| Crystal | Case | Method | Remark | Mean nearest-neighbour distance of tantalum [angstrom] | Shortest Ta nearest-neighbor distance [angstrom] | max. Ta NN distance [angstrom] | off-centre displacement of tantalum [angstrom] | ⟨dNN⟩ of the replaced atom in the pure host [angstrom] | Direction-averaged linear strain of the lattice at zero stress [%] |
|---|---|---|---|---|---|---|---|---|---|
| MgZnO2 (Pmc21) with 6.25% of the Mg sites occupied by Ta (1.3×10²¹ cm⁻³) | ordered alloy, periodic array of neutral dopants, at the undoped r2SCAN lattice, site symmetry 1 | r2SCAN | not checked against measurements; another form is close in energy, and other methods may prefer it | 1.942 | 1.879 | 2.010 | 0.19 | 1.964 | 0.544 |